Simulation summary

4H-SiC (P63mc) with P on 1.56% of the Si sites (7.6×10²⁰ cm⁻³), periodic array of neutral dopants, site beside 4 C (quasi-cubic), at the undoped r2SCAN lattice, site symmetry 3m, no spin-orbit coupling | r2SCAN (remark: the same calculation in HSE06 missed its lab check; another form is close in energy, and other methods may prefer it) | calculated doped-minus-undoped band gap difference using the host-like band edges: -0.022 eV
4H polytype of SiC (P6₃mc) in which arsenic occupies 0.781% of the carbon sites (3.8×10²⁰ dopants per cm³), periodic supercell, dopant charge state q = 0, h site next to 4 Si, undoped r2SCAN cell parameters, site point group 3m, SOC not included | TASK on r2SCAN geometries (remark: the same calculation in HSE06 missed its lab check; another form is close in energy, and other methods may prefer it) | calculated doped-minus-undoped band gap difference using the host-like band edges: -0.078 eV